DFT results

| crystal | system | theory | calculated widest gap near the Fermi level [eV] | calculated gap between filled and empty levels [eV] |
|---|---|---|---|---|
| InBi₂SbTe₆ | neutral vacant tellurium site (site 4 of 6) in a sheet, 20-atom cell | DFT-r2SCAN | 0.354 | 0.000 |